Computed values

DFT-r2SCAN gives an O atom (bonded to 2 In, 1 Ga and 1 Zn; to 1 In, 1 Ga and 1 Zn without the defect; 3.39 Å from the defect) at interstitial H (charge -1; as a hydroxyl; nearest metals Zn at 2.4 Å, Zn at 2.4 Å, Ga at 2.6 Å, In at 2.9 Å and In at 3.5 Å) in low-density a-InGaZnO4 (ρ = 5.24 g/cm³) (remark: such values missed their lab check; a learned potential made the glass; it may ionize in a larger cell; metals trap two of the electrons, and in HSE06 such forms are almost never as stable as charge +1; the sign means little, as η is near 1) a quadrupole coupling C_Q of ¹⁷O of -2.44 MHz and a field-gradient asymmetry η of 0.90.

LAK on r2SCAN geometries predicts that an O atom (bonded to 2 In, 2 Ga and 1 Zn at 1.83 to 2.57 Å) in amorphous In-Ga-Zn oxide (In:Ga:Zn = 4:2:3) (defect-free, quenched sample 5) (remark: such values missed their lab check; a learned potential made the glass) has a quadrupole coupling C_Q of ¹⁷O of -2.42 MHz.

HSE06 on r2SCAN geometries gives an O atom (bonded to 4 In; 2.74 Å from the defect) at an O vacancy holding one H (charge -1; as H on metal; the missing O was bonded to 3 In; nearest metals In at 1.8 Å, In at 1.9 Å, In at 2.2 Å, In at 3.5 Å and In at 3.5 Å) in In2O3 in the amorphous phase (remark: such values missed their lab check; a learned potential made the glass; it may ionize in a larger cell; metals trap two of the electrons, and in HSE06 such forms are almost never as stable as charge +1) a quadrupole coupling C_Q of ¹⁷O of -2.86 MHz.

LAK on r2SCAN geometries gives an O atom (bonded to 4 In at 2.10 to 2.35 Å) in amorphous indium gallium zinc oxide with an atomic ratio of In:Ga:Zn = 10:1:1 (melt-quench model no. 3, without defects) (remark: such values missed their lab check; a learned potential made the glass) a quadrupole coupling C_Q of ¹⁷O of -2.32 MHz.

LAK on r2SCAN geometries predicts that an O atom (bonded to 1 Ga and 2 Zn at 1.80 to 1.97 Å) in amorphous indium gallium zinc oxide with an atomic ratio of In:Ga:Zn = 1:2:1 (melt-quench model no. 2, without defects) (remark: such values missed their lab check; a learned potential made the glass; the sign means little, as η is near 1) has a quadrupole coupling C_Q of ¹⁷O of -4.00 MHz.

HSE06 on r2SCAN geometries predicts that an O atom (bonded to 4 In at 2.15 to 2.21 Å) in a-In-Zn-O (cation ratio In:Zn = 2:1) (melt-quench model no. 2, without defects) (remark: such values missed their lab check; a learned potential made the glass) has a quadrupole coupling C_Q of ¹⁷O of 2.05 MHz.

r2SCAN with semicore states gives an O atom (bonded to 3 In and 1 Ga at 1.94 to 2.34 Å) in amorphous In-Ga-Zn oxide (In:Ga:Zn = 2:2:1) (defect-free, quenched sample 7) (remark: such values missed their lab check; a learned potential made the glass) a quadrupole coupling C_Q of ¹⁷O of -2.67 MHz.

r2SCAN with semicore states predicts that an O atom (bonded to 2 In and 1 Ga at 1.90 to 2.14 Å) in a-In-Ga-O (cation ratio In:Ga = 1:1) (melt-quench model no. 2, without defects) (remark: such values missed their lab check; a learned potential made the glass) has a quadrupole coupling C_Q of ¹⁷O of 6.07 MHz.

HSE06 on r2SCAN geometries predicts that an O atom (bonded to 3 Ga at 1.82 to 1.96 Å) in a-In-Ga-O (cation ratio In:Ga = 1:2) (melt-quench model no. 1, without defects) (remark: such values missed their lab check; a learned potential made the glass) has a quadrupole coupling C_Q of ¹⁷O of 5.00 MHz.

r2SCAN with semicore states gives an O atom (bonded to 2 Ga and 1 Zn at 1.79 to 1.96 Å) in amorphous Ga-Zn oxide (Ga:Zn = 2:1) (defect-free, quenched sample 1) (remark: such values missed their lab check; a learned potential made the glass) a quadrupole coupling C_Q of ¹⁷O of 5.86 MHz.

LAK on r2SCAN geometries predicts that an O atom (bonded to 1 In, 1 Ga and 2 Zn; 3.76 Å from the defect) at interstitial H (charge -1; as a hydroxyl; nearest metals Zn at 2.4 Å, Zn at 2.6 Å, In at 2.7 Å, In at 2.7 Å and Zn at 2.8 Å) in amorphous indium gallium zinc oxide with an atomic ratio of In:Ga:Zn = 2:1:3 (remark: such values missed their lab check; a learned potential made the glass; it may ionize in a larger cell; metals trap two of the electrons, and in HSE06 such forms are almost never as stable as charge +1; includes a lasting rearrangement of the glass) has a quadrupole coupling C_Q of ¹⁷O of -2.39 MHz.

LAK on r2SCAN geometries predicts that an O atom (bonded to 1 Ga and 3 Zn at 1.82 to 2.33 Å) in a-Ga-Zn-O (cation ratio Ga:Zn = 1:1) (melt-quench model no. 2, without defects) (remark: such values missed their lab check; a learned potential made the glass; the sign means little, as η is near 1) has a quadrupole coupling C_Q of ¹⁷O of 3.25 MHz.

LAK on r2SCAN geometries predicts that an O atom (bonded to 3 In and 1 Ga; 3.19 Å from the defect) at interstitial H (charge -1; as H on metal; nearest metals In at 1.8 Å, Ga at 2.0 Å, Ga at 2.6 Å, Zn at 2.8 Å and In at 3.4 Å) in amorphous indium gallium zinc oxide with an atomic ratio of In:Ga:Zn = 5:1:3 (remark: such values missed their lab check; a learned potential made the glass; usually not the lowest form at this charge) has a quadrupole coupling C_Q of ¹⁷O of -3.02 MHz.

DFT-r2SCAN predicts that an O atom (bonded to 2 In, 1 Ga and 1 Zn; to 1 In, 1 Ga and 1 Zn without the defect; 2.58 Å from the defect) at an O vacancy holding one H (charge -1; as H on metal; the missing O was bonded to 1 In and 2 Ga; nearest metals Ga at 1.9 Å, In at 2.0 Å, Ga at 2.7 Å, Zn at 3.1 Å and Zn at 3.3 Å) in amorphous indium gallium zinc oxide with an atomic ratio of In:Ga:Zn = 2:1:1 (remark: such values missed their lab check; a learned potential made the glass; it may ionize in a larger cell; metals trap two of the electrons, and in HSE06 such forms are almost never as stable as charge +1) has a quadrupole coupling C_Q of ¹⁷O of 2.43 MHz and a field-gradient asymmetry η of 0.18.

r2SCAN with semicore states gives an O atom (bonded to 1 Ga and 2 Zn at 1.82 to 1.95 Å) in amorphous In-Ga-Zn oxide (In:Ga:Zn = 1:1:2) (defect-free, quenched sample 4) (remark: such values missed their lab check; a learned potential made the glass) a quadrupole coupling C_Q of ¹⁷O of 4.39 MHz.

HSE06 on r2SCAN geometries predicts that an O atom (bonded to 2 In and 2 Zn at 1.98 to 2.16 Å) in amorphous indium gallium zinc oxide with an atomic ratio of In:Ga:Zn = 3:1:2 (melt-quench model no. 6, without defects) (remark: such values missed their lab check; a learned potential made the glass) has a quadrupole coupling C_Q of ¹⁷O of 2.84 MHz.

LAK on r2SCAN geometries predicts that an O atom (bonded to 1 In and 2 Zn; 3.97 Å from the defect) at interstitial H (charge +1; as a hydroxyl; nearest metals Zn at 2.4 Å, Zn at 2.5 Å, In at 2.6 Å, Ga at 2.6 Å and In at 2.7 Å) in amorphous In-Ga-Zn oxide (In:Ga:Zn = 1:3:2) (remark: such values missed their lab check; a learned potential made the glass) has a quadrupole coupling C_Q of ¹⁷O of 4.23 MHz.

LAK on r2SCAN geometries gives an O atom (bonded to 3 In and 1 Ga; 3.48 Å from the defect) at an O vacancy holding one H (charge -1; as H on metal; the missing O was bonded to 3 In and 1 Ga; nearest metals Ga at 1.4 Å, In at 2.0 Å, In at 2.5 Å, In at 3.6 Å and Ga at 3.9 Å) in amorphous indium gallium zinc oxide with an atomic ratio of In:Ga:Zn = 3:1:1 (remark: such values missed their lab check; a learned potential made the glass; metals trap two of the electrons, and in HSE06 such forms are almost never as stable as charge +1) a quadrupole coupling C_Q of ¹⁷O of 1.97 MHz.

LAK on r2SCAN geometries gives an O atom (bonded to 3 In and 1 Zn; 2.93 Å from the defect) at an O vacancy (charge 0; the missing O was bonded to 2 In and 3 Zn; nearest metals Zn at 2.0 Å, In at 2.0 Å, Zn at 2.1 Å, In at 2.2 Å and Zn at 2.5 Å) in amorphous In-Zn oxide (In:Zn = 1:2) (remark: such values missed their lab check; a learned potential made the glass; it may ionize in a larger cell) a quadrupole coupling C_Q of ¹⁷O of -2.14 MHz.

LAK on r2SCAN geometries gives an O atom (bonded to 4 Zn; 3.29 Å from the defect) at an O vacancy (charge 0; the missing O was bonded to 2 In and 2 Zn; nearest metals In at 1.4 Å, Zn at 2.2 Å, Zn at 2.6 Å, Zn at 2.6 Å and In at 2.7 Å) in amorphous indium gallium zinc oxide with an atomic ratio of In:Ga:Zn = 5:1:6 (remark: such values missed their lab check; a learned potential made the glass; the sign means little, as η is near 1) a quadrupole coupling C_Q of ¹⁷O of -2.70 MHz.

LAK on r2SCAN geometries gives an O atom (bonded to 3 In and 1 Zn; 3.16 Å from the defect) at interstitial H (charge +1; as a hydroxyl; nearest metals Zn at 2.4 Å, In at 2.5 Å, Zn at 2.6 Å, In at 2.7 Å and Zn at 2.7 Å) in a-In-Zn-O (cation ratio In:Zn = 1:1) (remark: such values missed their lab check; a learned potential made the glass; includes a lasting rearrangement of the glass) a quadrupole coupling C_Q of ¹⁷O of 1.64 MHz.

LAK on r2SCAN geometries gives an O atom (bonded to 3 In and 1 Ga; 3.30 Å from the defect) at interstitial H (charge -1; as a hydroxyl; nearest metals Ga at 2.4 Å, In at 2.4 Å, Ga at 2.4 Å, In at 2.7 Å and Ga at 2.7 Å) in a-In-Ga-O (cation ratio In:Ga = 2:1) (remark: such values missed their lab check; a learned potential made the glass; the structure isn't a minimum in HSE06; metals trap two of the electrons, and in HSE06 such forms are almost never as stable as charge +1) a quadrupole coupling C_Q of ¹⁷O of 3.18 MHz.

HSE06 on r2SCAN geometries predicts that an O atom (bonded to 4 Zn at 1.90 to 2.07 Å) in amorphous indium gallium zinc oxide with an atomic ratio of In:Ga:Zn = 1:1:4 (melt-quench model no. 2, without defects) (remark: such values missed their lab check; a learned potential made the glass) has a quadrupole coupling C_Q of ¹⁷O of -1.78 MHz.

LAK on r2SCAN geometries predicts that an O atom (bonded to 2 In, 1 Ga and 1 Zn; 3.56 Å from the defect) at an O vacancy holding one H (charge -1; as H on metal; the missing O was bonded to 2 In, 1 Ga and 1 Zn; nearest metals In at 1.5 Å, In at 1.8 Å, In at 2.6 Å, In at 2.8 Å and Ga at 3.4 Å) in amorphous In-Ga-Zn oxide (In:Ga:Zn = 2:3:1) (remark: such values missed their lab check; a learned potential made the glass; metals trap two of the electrons, and in HSE06 such forms are almost never as stable as charge +1) has a quadrupole coupling C_Q of ¹⁷O of 3.14 MHz.